First-principles data

Bi2Ba3S7 (I4/mmm, No. 139) by DFT (PBEsol) => ΔH_f -1.08 eV/atom
Sr2IrO4 (P2/m) by DFT (r2SCAN) => crystal density 6.085 g/cm³, ⟨d_NN⟩ 2.149 angstrom, cell parameter a 5.906 angstrom, b-axis lattice constant 3.336 angstrom, c lattice constant 5.976 angstrom, lattice angle β of the conventional cell 90.30 °
Pt7Nb6 (R-3m, No. 166) by DFT (PBEsol) => C33 452.1 GPa, C44 43.61 GPa, Hill-averaged Poisson ratio 0.341, longitudinal sound velocity v_l (polycrystalline) 4.997 km s⁻¹, aggregate shear-wave velocity V_S 2.456 km s⁻¹, Debye temperature from elastic wave velocities 323.4 K
FeCo4Pt6Cu (Pmm2) by vdW-DF2 => magnetic moment per atom 0.97 Bohr magnetons per atom